Calculations on Sn2LiNaBr3Cl3 (R3) with r²SCAN+rVV10 yield a largest squared coupling factor of the longitudinal thickness mode of 33.9 %, a largest d33 over all crystal orientations of 93.4 pC/N, an e33,max of 1.06 C/m², a maximum effective transverse piezoelectric coefficient e31,f of 0.80 C/m², a highest longitudinal piezoelectric g constant of 460.5 mV m/N and a highest thin-film figure of merit for energy harvesting (e31,f²/ε) of 4.0 GPa. With r²SCAN, we obtain for AlLaN2 (I-42d) a largest squared coupling factor of the longitudinal thickness mode of 1.4 %, a largest d33 over all crystal orientations of 7.7 pC/N, an e33,max of 0.84 C/m², a maximum effective transverse piezoelectric coefficient e31,f of 1.54 C/m², a highest longitudinal piezoelectric g constant of 31.4 mV m/N and a highest thin-film figure of merit for energy harvesting (e31,f²/ε) of 10.2 GPa. Calculations on Al7CuLiO14H5 (R3m) with r²SCAN yield a largest squared coupling factor of the longitudinal thickness mode of 23.4 %, a largest d33 over all crystal orientations of 28.8 pC/N, an e33,max of 11.71 C/m², a maximum effective transverse piezoelectric coefficient e31,f of 1.67 C/m², a highest longitudinal piezoelectric g constant of 19.4 mV m/N and a hydrostatic piezoelectric coefficient dh of 35.9 pC/N. Calculations on Ba2NbSbO6 (R3) with r²SCAN yield a largest squared coupling factor of the longitudinal thickness mode of 51.0 %, a largest d33 over all crystal orientations of 64.0 pC/N, an e33,max of 2.73 C/m², a maximum effective transverse piezoelectric coefficient e31,f of 1.29 C/m², a highest longitudinal piezoelectric g constant of 205.9 mV m/N and a highest thin-film figure of merit for energy harvesting (e31,f²/ε) of 5.5 GPa. Calculations on Zn(NH2)F (Pna21) with r²SCAN yield a largest squared coupling factor of the longitudinal thickness mode of 23.2 %, a largest d33 over all crystal orientations of 24.5 pC/N, an e33,max of 0.73 C/m², a maximum effective transverse piezoelectric coefficient e31,f of 0.55 C/m², a highest longitudinal piezoelectric g constant of 399.2 mV m/N and a highest thin-film figure of merit for energy harvesting (e31,f²/ε) of 5.5 GPa. Calculations on AlGaO3 (Cc) with r²SCAN yield a largest squared coupling factor of the longitudinal thickness mode of 4.9 %, a largest d33 over all crystal orientations of 9.4 pC/N, an e33,max of 0.55 C/m², a maximum effective transverse piezoelectric coefficient e31,f of 0.67 C/m², a highest longitudinal piezoelectric g constant of 165.6 mV m/N and a highest thin-film figure of merit for energy harvesting (e31,f²/ε) of 7.5 GPa. Calculations on MnSiN2 (Pna21) with r²SCAN, with HSE06's ε∞ yield a largest squared coupling factor of the longitudinal thickness mode of 1.4 %, a highest longitudinal piezoelectric g constant of 32.8 mV m/N, a highest thin-film figure of merit for energy harvesting (e31,f²/ε) of 6.7 GPa and a max. thickness-shear k² of 2.8 %. With r²SCAN, we obtain for GaLaAs2 (Cmc21) a largest squared coupling factor of the longitudinal thickness mode of 0.2 %, a largest d33 over all crystal orientations of 2.5 pC/N, an e33,max of 0.19 C/m², a maximum effective transverse piezoelectric coefficient e31,f of 0.29 C/m², a highest longitudinal piezoelectric g constant of 10.3 mV m/N and a highest thin-film figure of merit for energy harvesting (e31,f²/ε) of 0.4 GPa. With r²SCAN, we obtain for AlN a largest squared coupling factor of the longitudinal thickness mode of 6.8 %, a largest d33 over all crystal orientations of 5.0 pC/N, an e33,max of 1.50 C/m², a maximum effective transverse piezoelectric coefficient e31,f of 1.00 C/m², a highest longitudinal piezoelectric g constant of 55.5 mV m/N and a highest thin-film figure of merit for energy harvesting (e31,f²/ε) of 11.6 GPa. With r²SCAN, we obtain for InBiO3 (R3c) a largest squared coupling factor of the longitudinal thickness mode of 36.6 %, a largest d33 over all crystal orientations of 102.8 pC/N, an e33,max of 4.17 C/m², a maximum effective transverse piezoelectric coefficient e31,f of 5.27 C/m², a highest longitudinal piezoelectric g constant of 142.5 mV m/N and a highest thin-film figure of merit for energy harvesting (e31,f²/ε) of 53.4 GPa. Calculations on FeNaO2 (Pna21) with PBEsol+U yield a largest squared coupling factor of the longitudinal thickness mode of 5.5 %, a largest d33 over all crystal orientations of 12.4 pC/N, an e33,max of 0.67 C/m², a maximum effective transverse piezoelectric coefficient e31,f of 0.78 C/m², a highest longitudinal piezoelectric g constant of 143.8 mV m/N and a highest thin-film figure of merit for energy harvesting (e31,f²/ε) of 7.7 GPa. Calculations on AlNa3F6 (R3) with r²SCAN yield a largest squared coupling factor of the longitudinal thickness mode of 17.5 %, a largest d33 over all crystal orientations of 24.6 pC/N, an e33,max of 0.95 C/m², a maximum effective transverse piezoelectric coefficient e31,f of 0.71 C/m², a highest longitudinal piezoelectric g constant of 258.6 mV m/N and a highest thin-film figure of merit for energy harvesting (e31,f²/ε) of 5.9 GPa.